Computed values

* thiocyanogen (C2N2S2) (#5): r2SCAN+D4 calculated energy band gap 2.5 eV